First-principles data

compound  symmetry  case  functional  result
CsRb$_3$Pt$_2$Sb$_4$  Amm2  -  r2SCAN  lattice constant a 6.831 Å; lattice constant b 7.458 Å; lattice constant c 14.56 Å; density 5.669 g/cm³; mean distance to the nearest neighbour 3.028 Å
Cr$_4$Mo$_3$  C2/m  constrained to the Ti$_4$Mo$_3$ lattice  r2SCAN  density of states within about 0.2 eV of the Fermi level 0.798 states/eV per atom
SnZrBr$_6$  C2/m  -  DSH  calculated smallest direct gap 3.352 eV
Ti$_3$STe$_5$  P3m1  +1% equibiaxial strain in (0001)  rev-vdW-DF2  volume 25.6 Å³ per atom